DFT results

Crystal & Case & Theory & Remark & Mo 3d5/2 binding energy (referenced to the Fermi level, calibrated to one measured line) [eV] & Mo 3d5/2 binding energy shift relative to the substrate peak [eV] \\
\hline
bare Mo(110) slab & surface Mo atom (bonded to 10 Mo, and to Mo of the adsorbate; level with the adsorbate-free surface's top heavy atom) beside reacted MoF6 (split into F4Mo (on Mo) and 2 × F (on Mo)), θ = 0.89 nm⁻² & PBEsol ΔSCF on r2SCAN+rVV10 geometries & its lab check passed, but had no case like this; other products may be lower & 227.57 & -0.32 \\